{"formula": "Fe4MoTa", "case": "(10-10)-oriented film, ca. 8 Å thick", "xc": "v2-sregTM", "remark": "doubtful", "E_vac − E_F [eV]": 4.5}
{"formula": "HfN", "sg": "P63/mmc", "case": "(10-10) surface, 13.5 Å film", "xc": "HISS", "E_vac − E_F [eV]": 4.0, "lab value": "HfN (Fm-3m): work function 3.7 eV"}
{"formula": "Mg3Si2", "case": "(100) film, about 8 Å thick", "xc": "PBEsol+D3(BJ)", "E_vac − E_F [eV]": 3.9}
{"formula": "tetragonal GaAu2LaSi", "sg": "P4/nmm", "case": "(100) surface plane, 4.3-Å-thick slab", "xc": "PBEsol", "E_vac − E_F [eV]": 4.1}